Simulation summary

According to DFT (LDA), the Cs3H2F(001) surface (Immm) (thickness t = 13.0 Å) has an ionization potential of 3.15 eV.
According to DFT (r2SCAN), Br at the Se position (Br_Se) in a sheet of nickel diselenide (5.56% Br doping) has an electron affinity of 5.13 eV.
According to DFT (r2SCAN), the neutral Sc vacancy (V_Sc) (11-fold site) in Sc8Te (P-62m) (27-site supercell) has a density of states within about 0.4 eV of the Fermi level of 1.125 states/eV per atom.
At the DFT (r2SCAN) level, the ZrNb3N4(11-20) surface (P-6m2) (thickness t = 7.5 Å) shows a work function of 3.86 eV.
According to DFT (r2SCAN), Y2NiZn (Fm-3m) has a lattice constant a of 6.929 Å.
At the vdW-DF-cx level, a neutral Cu-on-Y antisite defect (Cu_Y) in LaYCu2O2Te2 (P4mm) (32-atom supercell, referenced to the pure elements) (remark: doubtful: it includes the strain energy of another functional's geometry) shows a formation energy of 6.72 eV.
At the BLYP level, a neutral Ir-on-Si antisite defect (Ir_Si) in Ca2Ir3Si (R-3m) (24-site supercell) shows a density of states within about 0.4 eV of the Fermi level of 0.639 states/eV per atom.
According to vdW-DF2, a neutral Zr vacancy in Ba2ZrPdO6 (Fm-3m) (40-atom cell, from the pure elements) (remark: doubtful: it includes the strain energy of another functional's geometry) has a formation energy of 13.48 eV.
According to DFT (PBEsol), the Ag7Al(100) surface (I4/mmm) (thickness t = 10.1 Å) has a calculated band gap of 0.00 eV.
According to DFT (PBEsol), the MnAu2Ag(100) surface (I-4m2) (thickness t = 8.0 Å) (remark: doubtful) has a density of states within about 0.2 eV of the Fermi level of 0.541 states/eV per atom and a spin polarisation near the Fermi level of -27.09 %.
According to DFT (LDA), Hg substituting for Al in Ga2AlAsSe3 (Cm) (1 in 6) (remark: doubtful) has a net spin moment of the cell of 0.007 μB and a largest spin moment on one atom of 0.001 μB.
At the hybrid DFT (HSE06) level, the (110) surface of Mg2NiAg (Fm-3m) (8.9 Å film) (remark: doubtful) shows a work function of 3.93 eV.
At the DFT (PBEsol) level, the RuNi5(010) surface (Pmmn) (thickness t = 3.7 Å) shows a density of states within about 0.2 eV of the Fermi level of 1.885 states/eV per atom, a spin polarisation near the Fermi level of -24.40 % and a largest spin moment on one atom of 0.512 μB.
According to SevenNet-0+D3(BJ) (machine-learned potential), the Mg2PbF6(11-20) surface (P-31m) (thickness t = 10.6 Å) has a surface energy of 0.68 J/m².
At the vdW-DF3-opt1 level, the (101) surface of Zr2TiZn3 (P4/mmm) (6.1 Å film) shows a work function of 4.00 eV.
At the MACE-MPA-0 (machine-learned potential) level, the CuNiO2(100) surface (C2/m) (thickness t = 7.2 Å) shows a surface energy of 0.82 J/m².
At the r2SCAN+D3(BJ) level, Mg at the Bi position (Mg_Bi) (next to 6 Te) in Bi2Sb4Se3Te6 (P3m1) (on 1 of 6 sublattice sites) shows a substitution energy of -1.04 eV.
According to hybrid DFT (HSE06), the copper metagermanate(010) surface (P21/c) (thickness t = 13.5 Å) (remark: doubtful: two programs disagree under PBEsol) has a surface energy of 1.19 J/m².
According to DFT (r2SCAN), the neutral Al vacancy (V_Al) (14-fold site) in CoNi2Cu3Al6 (Cmmm) (24-site supercell) has a mean outward shift of the defect site's first shell of neighbours of -0.043 Å and a largest shift of a host atom of 0.195 Å.
According to DFT (LDA), Al2S3 (I41md) (remark: doubtful: it includes the strain energy of another functional's geometry) has a formation energy of -1.15 eV per atom. In the lab, Al2S3 (P61) shows a formation enthalpy of -724 kJ/mol, or -1.501 eV/atom (single crystal, 298 K).
At the DFT (LDA) level, the (101) surface of Rb2ZrCl4Br2 (I4/m) (17.9 Å film) (remark: doubtful: it includes the strain energy of another functional's geometry) shows a surface energy of 0.14 J/m².
At the DFT (r2SCAN) level, O at the N position (O_N) in Ga4NAs2Sb (I-42m) (on 1 of 4 sublattice sites) shows a lattice constant a of 5.537 Å, a lattice constant c of 10.77 Å, a mean distance from the doped site to its 4 nearest neighbours of 2.083 Å and a change in volume per atom of 1.087 %.
At the SCAN+rVV10 level, a neutral native Se interstitial (Se_i) in NaAuPbSe2 (P-1) (30-atom supercell, referenced to the pure elements) (remark: doubtful: it includes the strain energy of another functional's geometry) shows a formation energy of 0.82 eV.
At the DFT (PBEsol) level, the Sr2Ca2SbBiO(100) surface (I4mm) (thickness t = 11.9 Å) shows a surface energy of 0.94 J/m².